DFT results

* HfMn₂O₆Ti (space group R3, rhombohedral): PBE+U largest spin moment on one atom 4.521 μB
* CN₂Zr₃ (space group C2/m, monoclinic), C2/m atomic arrangement with 44% mixed pairs: PET-OMAD-S (machine-learned potential) volume 12 Å³/atom
* NiSe (space group P4/nmm): r²SCAN (remark: doubtful: it includes the strain energy of another functional's geometry) energy of formation -0.2 eV/atom; vs expt.: NiSe (phase not stated): formation enthalpy -14.1 kcal/mol, or -0.306 eV/atom (298 K)
* AlGaN₂ (space group P3m1, trigonal), uniaxially strained by -1.5% along [11̄00]: SevenNet-0 (machine-learned potential) volume 11 Å³/atom
* N₄Ti₃Zr (space group R3̄m, rhombohedral), (0001) biaxial strain, ε = -0.8%: GGA-PBEsol computed band gap 0.0 eV
* MoS₂Se₂W (space group P6̄m2, hexagonal): PBE+D3(BJ) (remark: without LO-TO splitting) top optical phonon 455 cm-1
* GeRu₄Si₃ (space group R3, rhombohedral), (112̄0) biaxial strain, ε = +3.6%: PET-MAD-S 1.6+D3(BJ) (machine-learned potential) lowest optical phonon at the zone centre (negative if imaginary) 121.1 cm⁻¹
* luzonite AlAs₄Ga₃: GGA-PBE volume 24 Å³/atom